Simulation summary

a HfMoN2(11-20) slab (No. 187) (5.9 Å film) was studied in PBEsol, where its average nearest-neighbor distance equals 2.063 angstrom, its slab thickness between the outermost nuclei equals 4.523 angstrom and its shortest interatomic distance d_min equals 1.995 angstrom. a Re3Co(10-10) slab (No. 194) (4.6 Å film) was studied in LDA, where its average nearest-neighbor distance equals 2.521 angstrom, its slab thickness between the outermost nuclei equals 2.740 angstrom and its shortest interatomic distance d_min equals 2.512 angstrom. Within PBE, a NbVP2(010) slab (No. 44) (9.9 Å film) is found to have an average nearest-neighbor distance of 2.416 angstrom, a slab thickness between the outermost nuclei of 8.274 angstrom and a shortest interatomic distance d_min of 2.351 angstrom. a SrCu2O3(100) slab (No. 59) (3.9 Å film) was studied in PBEsol, where its average nearest-neighbor distance equals 1.942 angstrom, its slab thickness between the outermost nuclei equals 2.274 angstrom and its shortest interatomic distance d_min equals 1.838 angstrom. Within r2SCAN, a HfSnO4(100) slab (No. 12) (10.5 Å film) is found to have an average nearest-neighbor distance of 2.044 angstrom, a slab thickness between the outermost nuclei of 8.741 angstrom and a shortest interatomic distance d_min of 2.029 angstrom. A (100)-oriented film of ordered Mg0.75Zn0.25O (about 8 Å thick, with Cd for the outermost Mg) was studied in PBE, where its average nearest-neighbor distance equals 2.122 angstrom, its thickness between the outermost atoms equals 8.755 angstrom and its shortest interatomic distance between a substituted site and the remainder of the film equals 2.191 angstrom. A sheet of HfZrS4 (P2/m) (2 layers) was studied in PBE+D3(BJ), where its average nearest-neighbor distance equals 2.541 angstrom, its thickness between the outermost atoms equals 8.688 angstrom and its mean spacing of neighbouring layers equals 5.767 angstrom. Within PBE, a PtNi2(100) slab (No. 71) (4.0 Å film) is found to have an average nearest-neighbor distance of 2.450 angstrom, a slab thickness between the outermost nuclei of 2.634 angstrom and a shortest interatomic distance d_min of 2.346 angstrom. Within PBE, the (11-20) surface of Au3AgIn (P3m1) (4.6 Å film) is found to have an average nearest-neighbor distance of 2.797 angstrom, a slab thickness between the outermost nuclei of 2.790 angstrom and a shortest interatomic distance d_min of 2.775 angstrom. Within LDA, a Li2Bi2Se3S(100) slab (No. 44) (11.2 Å film) is found to have an average nearest-neighbor distance of 2.630 angstrom, a slab thickness between the outermost nuclei of 8.630 angstrom and a shortest interatomic distance d_min of 2.528 angstrom. A (110) slab of hawleyite (CdS) (18.5 Å film) was studied in PBEsol, where its average nearest-neighbor distance equals 2.494 angstrom, its slab thickness between the outermost nuclei equals 16.79 angstrom and its shortest interatomic distance d_min equals 2.446 angstrom. Within PBEsol, an ordered WGe0.5Si1.5(010) slab (No. 65) (4.0 Å film) is found to have an average nearest-neighbor distance of 2.509 angstrom, a slab thickness between the outermost nuclei of 2.771 angstrom and a shortest interatomic distance d_min of 2.413 angstrom. The (110) surface of Fe2CoNi (P4/mmm) (4.0 Å film) was studied in LDA, where its average nearest-neighbor distance equals 2.319 angstrom, its slab thickness between the outermost nuclei equals 2.171 angstrom and its shortest interatomic distance d_min equals 2.308 angstrom. a pyrite-type PdSe2(010) slab (12.5 Å film) was studied in PBEsol, where its average nearest-neighbor distance equals 2.459 angstrom, its slab thickness between the outermost nuclei equals 10.83 angstrom and its shortest interatomic distance d_min equals 2.399 angstrom. A freestanding sheet of W2MoS6 (No. 8) (1 layer) was studied in r2SCAN+D3(BJ), where its average nearest-neighbor distance equals 2.403 angstrom, its thickness between the outermost atoms equals 3.120 angstrom, its a equals 3.172 angstrom and its lattice parameter b equals 16.49 angstrom. A sheet of InSb3Te6 (Cm) (2 layers) was studied in PBE+D3(BJ), where its average nearest-neighbor distance equals 2.984 angstrom, its thickness between the outermost atoms equals 17.28 angstrom and its mean spacing of neighbouring layers equals 9.950 angstrom.